Calculations on NiAuAl4 (space group P4/mmm, tetragonal) with r²SCAN yield a plasma frequency of 6.82 eV, a root mean square (RMS) electron velocity on the Fermi surface of 9.27 ×10⁵ m/s, a λ × ρ0 of 10.4 ×10⁻¹⁶ Ω m², a plasma frequency along the direction where it is lowest of 6.32 eV, a plasma frequency along the direction where it is highest of 7.06 eV and a resistivity–mean free path product along the best axis of 9.75 ×10⁻¹⁶ Ω m².
With r²SCAN, we obtain for ordered TiIn0.75Al0.25 (space group P4/mmm, tetragonal) a plasma frequency of 3.06 eV, a root mean square (RMS) electron velocity on the Fermi surface of 3.22 ×10⁵ m/s, a λ × ρ0 of 18.7 ×10⁻¹⁶ Ω m², a plasma frequency along the direction where it is lowest of 1.69 eV, a plasma frequency along the direction where it is highest of 3.55 eV and a resistivity–mean free path product along the best axis of 13.6 ×10⁻¹⁶ Ω m².